zincblende SiGe (F-43m), Hg_{Si}, an ordered alloy, charge -1, spin 1/2, about Cs symmetry, nucleus: Si with 4 Ge at 2.39 to 2.41 Å, 6.15 Å from the atom with the most spin, mean of 2 alike | DD-PBE0 on HSE06 geometries (remark: sensitive to the k-mesh) | spin-up minus spin-down electron count in the atom's Voronoi cell 0.029 electrons
bare tetragonal SrTiO3(001), TiO2-ended, ordered monolayer of the carboxylic acid C19H38O2 (R-COOH → RCOO* + H*, R = octadecyl, H* on a surface anion), 3.3 molecules per nm², 1 per cell | rev-vdW-DF2 (remark: not checked against measurements) | energy of reaction per attached molecule starting from the unfunctionalised substrate and the gas (negative if downhill) -3.64 eV | grafting energy per unit area from the vapour onto the ungrafted surface (negative = favourable) -12.0 eV/nm²